GGA-PBEsol predicts that ordered ZnSe0.5S0.5 [P4/nmm] (4/4 SL) has a calculated energy band gap of 0.00 eV.
HISS predicts that Sc6Ru4FeCo [P4/mmm] (2/2 SL) has a calculated energy band gap of 0.00 eV.
B3LYP predicts that Hg5ZnSe2Te4 [P3m1] has a calculated energy band gap of 0.42 eV.
PBEsol+SOC predicts that FePt4Pd3 [I4/mmm] has a calculated energy band gap of 0.00 eV.
PBEsol+DMFT predicts that FeCo2Ni2 [P4/m] (1/1 SL) has a calculated energy band gap of 0.00 eV.
optB86b-vdW gives TiNb2 [Cmcm] a calculated energy band gap of 0.00 eV.
LDA predicts that Pd2AlGa [P4/mmm] (2 + 2 superlattice) has a calculated energy band gap of 0.00 eV.
MS2 predicts that V2Ru4ZnSi [P4/mmm] (1/1 SL) has a calculated energy band gap of 0.00 eV.
r²SCAN+SOC gives Ta2Ti2WRu3 [P4mm] (2 + 2 superlattice) a calculated energy band gap of 0.00 eV.
GGA-PBEsol gives RhLiZnGa [P-1] (2 + 2 superlattice) a calculated energy band gap of 0.00 eV.
HSE06 gives LaCuAuGaGe [Imm2] (1/1 SL) a calculated energy band gap of 0.00 eV.
r²SCAN predicts that Ca4NiCo3 [Pmm2] has a calculated energy band gap of 0.00 eV.
TPSSh predicts that CsRbKCu3AsP [R3m] (2/2 SL) has a calculated energy band gap of 1.95 eV.
DD-r²SCANH predicts that BaMgSbH [P4/nmm] has a calculated energy band gap of 1.70 eV.
HSE06 gives TiNi4 [R-3m] (remark: doubtful: the cell isn't fully relaxed) a calculated energy band gap of 0.00 eV.
GW (G₀W₀@r²SCAN) predicts that CuBSeS [P-4] (2 + 2 superlattice) has a calculated energy band gap of 2.23 eV.